| crystal | symmetry | case | functional | remark | result |
|---|---|---|---|---|---|
| β-Ga2O3 | C2/m | Ca on Ga's site next to a vacancy of O, charge 0, spin 1/2, on the O site with 3 Ga at a mean 1.91 Å and the Ga site with 6 O at a mean 2.00 Å, about C1 symmetry, nucleus: O with 3 Ga at 1.83 to 1.96 Å, 3.26 Å from the atom with the most spin | DD-PBE0 on HSE06 geometries | this charge is never the stable one | isotropic ¹⁷O hyperfine coupling a -12.4 MHz; axial ¹⁷O hyperfine coupling b (A∥ = a + 2b) -2.06 MHz; quadrupole coupling eQVzz/h of ¹⁷O 4.88 MHz; net spin on the atom (in its Voronoi cell) 0.024 electrons |
| zinc oxide | - | N$_\text{i}$ defect, charge 0, spin 1/2, about Cs symmetry, nucleus: O with 4 Zn at 1.95 to 1.98 Å, 2.99 Å from the atom with the most spin, mean of 2 alike | r²SCAN on HSE06 geometries | in a test radical the isotropic part was over 25% off the all-electron value | isotropic ¹⁷O hyperfine coupling a -5.61 MHz; axial ¹⁷O hyperfine coupling b (A∥ = a + 2b) -1.57 MHz |
| m-zirconia | - | (C$_\text{O}$–Si$_\text{Zr}$) defect complex, charge -1, spin 1/2, on the O site with 4 Zr at a mean 2.21 Å, about C1 symmetry, nucleus: O with 3 Zr at 2.04 to 2.17 Å, 3.12 Å from the atom with the most spin | HSE | this charge is never the stable one | isotropic ¹⁷O hyperfine coupling a -6.66 MHz; axial ¹⁷O hyperfine coupling b (A∥ = a + 2b) -3.07 MHz; quadrupole coupling eQVzz/h of ¹⁷O -0.81 MHz; field-gradient asymmetry η 0.37; net spin on the atom (in its Voronoi cell) 0.024 electrons; net s spin on the atom (in its PAW sphere) 0.001 electrons |
| cubic Y2O3 | Ia-3 | Hf on Y's site next to N on O's site, charge +1, spin 1/2, on the Y site with 6 O at a mean 2.28 Å, about C1 symmetry, nucleus: O with 1 Hf at 2.11 Å and 3 Y at 2.36 to 2.38 Å, 2.77 Å from the atom with the most spin | HSE | - | isotropic ¹⁷O hyperfine coupling a -18.0 MHz; axial ¹⁷O hyperfine coupling b (A∥ = a + 2b) -8.32 MHz; quadrupole coupling eQVzz/h of ¹⁷O 1.08 MHz; field-gradient asymmetry η 0.31; net spin on the atom (in its Voronoi cell) 0.048 electrons; net s spin on the atom (in its PAW sphere) 0.002 electrons |
| alpha-alumina | - | Nb$_\text{Al}$ defect, charge -1, spin 3/2, about C3 symmetry, nucleus: O with 3 Al at 1.79 to 1.93 Å and 1 Nb at 2.11 Å, 2.11 Å from the atom with the most spin, mean of 3 alike | r²SCAN on HSE06 geometries | in a test radical the isotropic part was over 25% off the all-electron value | isotropic ¹⁷O hyperfine coupling a -3.64 MHz; axial ¹⁷O hyperfine coupling b (A∥ = a + 2b) 1.62 MHz |
| MgO | Fm-3m | B on Mg's site next to Li on Mg's site, charge -1, spin 1/2, about Cs symmetry, nucleus: O with 6 Mg at 2.04 to 2.12 Å, 4.16 Å from the atom with the most spin, mean of 2 alike | HSE | - | isotropic ¹⁷O hyperfine coupling a -6.02 MHz; axial ¹⁷O hyperfine coupling b (A∥ = a + 2b) -0.33 MHz; quadrupole coupling eQVzz/h of ¹⁷O -0.23 MHz; field-gradient asymmetry η 0.13; net spin on the atom (in its Voronoi cell) 0.003 electrons; net s spin on the atom (in its PAW sphere) 0.001 electrons |
| hafnon (hafnium silicate) | - | (Y$_\text{Hf}$–Va$_\text{O}$) defect complex, charge 0, spin 1/2, about Cs symmetry, nucleus: O with 1 Si at 1.62 Å, 1 Hf at 2.11 Å and 1 Y at 2.33 Å, 3.5 Å from the atom with the most spin, mean of 2 alike | HSE | this charge is never the stable one | isotropic ¹⁷O hyperfine coupling a -4.20 MHz; axial ¹⁷O hyperfine coupling b (A∥ = a + 2b) -1.85 MHz; quadrupole coupling eQVzz/h of ¹⁷O -3.28 MHz; field-gradient asymmetry η 0.13; net spin on the atom (in its Voronoi cell) 0.019 electrons; net s spin on the atom (in its PAW sphere) 0.001 electrons |
| ferroelectric orthorhombic hafnium oxide | - | Sc$_\text{Hf}$ defect, charge 0, spin 1/2, about C1 symmetry, nucleus: O with 3 Hf at 2.10 to 2.19 Å and 1 Sc at 2.31 Å, 2.77 Å from the atom with the most spin | r²SCAN on HSE06 geometries | a lower, rearranged state exists; the electron may be partly the host's own; in a test radical the isotropic part was over 25% off the all-electron value | isotropic ¹⁷O hyperfine coupling a -3.84 MHz; axial ¹⁷O hyperfine coupling b (A∥ = a + 2b) -4.27 MHz |